Computed values

Task: estimate the r²SCAN+rVV10 result for a free-standing (101) film of 6 cation layers cut from anatase (I41/amd) TiO2 (2×1 cell, bare, doped with 2 Y for Ti and 1 O vacancy per 39 Å² cell, dopants in the middle layers) (remark: not checked against measurements).
Answer: solution energy (taking up bixbyite Y2O3 and giving off rutile TiO2) 1.042 eV per Y and size of the change in the vacuum-level discontinuity caused by doping 0.18 eV

Task: estimate the LDA on r²SCAN+rVV10 geometries result for a free-standing ZrO2 slab (parent phase: monoclinic P21/c, orientation: (-111), cation layers: 6) (2×1 in-plane supercell, bare slab, 2 Y replacing Zr plus 1 O vacancy in a 89 Å² cell, dopants in the topmost cation layer) (remark: not checked against measurements).
Answer: solution energy E_sol with respect to C-type Y2O3 and monoclinic ZrO2 -0.444 eV per Y and doping-induced change in the vacuum level difference (dopant-side surface minus opposite surface) -0.47 eV